Computed values

InN3Sc2(001) surface (Cmcm, No. 63), 6.8 Å film by hybrid DFT (HSE06) -> surface energy γ 1.12 J m-2
AsAuSr(110) surface (I41md, No. 109), 6.2 Å film by DFT-PBEsol -> surface energy γ 0.65 J m-2
Ca4Mg5Sc(110) surface (P4/mmm, No. 123), 10.7 Å film by DFT-PBEsol -> surface energy γ 0.70 J m-2
Al5Ni3Pt2(110) surface (P4/mmm, No. 123), 4.2 Å film by hybrid DFT (HSE06) (remark: doubtful: it includes the strain energy of another functional's geometry) -> surface energy γ 1.53 J m-2
AlGe2InSr(11-20) surface (P3m1, No. 156), 8.7 Å film by DFT (LDA) (remark: doubtful: it includes the strain energy of another functional's geometry) -> surface energy γ 0.77 J m-2
Al2NY6(111) surface (Fm-3m, No. 225), 21.9 Å film by DFT-PBEsol -> surface energy γ 1.16 J m-2
marcasite-type NiSe2(100) surface (Pnnm, No. 58), 12.1 Å film by DFT (r2SCAN) -> surface energy γ 0.73 J m-2
Hg2U(10-10) surface (P6/mmm, No. 191), 13.2 Å film by DFT-PBEsol -> surface energy γ 1.16 J m-2
Al4Si(101) surface (I4/m, No. 87), 13.5 Å film by DFT (LDA) (remark: doubtful: it includes the strain energy of another functional's geometry) -> surface energy γ 1.09 J m-2
GaPdY2(110) surface (P4/mmm, No. 123), 7.4 Å film by WC (remark: doubtful: it includes the strain energy of another functional's geometry) -> surface energy γ 1.21 J m-2
CeNi2As2 (P4/nmm), (100) surface, 6.3 Å film by hybrid DFT (HSE06) (remark: doubtful: it includes the strain energy of another functional's geometry) -> surface energy γ 1.12 J m-2
zinc-blende BePo(110) surface (F-43m, No. 216), 12.3 Å film by PET-MAD-S 1.6 (machine-learned potential) -> surface energy γ 0.41 J m-2
SrTe2(100) surface (I4/mcm, No. 140), 13.8 Å film by PBEsol+D3 (remark: doubtful: it includes the strain energy of another functional's geometry) -> surface energy γ 0.65 J m-2
CrMo2W(110) surface (F-43m, No. 216), 6.5 Å film by MACE-MPA-0 (machine-learned potential) -> surface energy γ 2.86 J m-2
SnTa8(110) surface (I4/mmm, No. 139), 13.9 Å film by DFT-PBEsol -> surface energy γ 3.06 J m-2
AgIn2Sc3(10-10) surface (P-3m1, No. 164), 4.3 Å film by hybrid DFT (HSE06) (remark: doubtful: it includes the strain energy of another functional's geometry) -> surface energy γ 1.27 J m-2
Hf4RhCu (P4/mmm), (101) surface, 12.2 Å film by DFT (r2SCAN) -> surface energy γ 2.30 J m-2
Ag2Ca3(100) surface (P4/mbm, No. 127), 12.0 Å film by PET-OMAD-S (machine-learned potential) -> surface energy γ 0.66 J m-2
BaMnFeAs2 (I-4m2), (100) surface, 3.9 Å film by DFT (r2SCAN) -> surface energy γ 0.71 J m-2
fcc H2Np(111) surface, 8.9 Å film by DFT (r2SCAN) (remark: not the ground state) -> surface energy γ 0.63 J m-2
VW(101) surface (P4/nmm, No. 129), 8.2 Å film by hybrid DFT (HSE06) (remark: doubtful: it includes the strain energy of another functional's geometry) -> surface energy γ 3.33 J m-2
O4SiTi(001) surface (P21/c, No. 14), 9.5 Å film by LAK (remark: doubtful: it includes the strain energy of another functional's geometry) -> surface energy γ 1.28 J m-2
CGe3(11-20) surface (R-3m, No. 166), 3.6 Å film by hybrid DFT (HSE06) (remark: doubtful: it includes the strain energy of another functional's geometry) -> surface energy γ 0.61 J m-2
CoInNi2Sb(11-20) surface (P-6m2, No. 187), 6.2 Å film by r²SCAN+rVV10 -> surface energy γ 1.50 J m-2